compound	space group	theory	formation energy [eV per atom]
Tl₄Sr₃O₅	P2₁/m	HSE	-1.6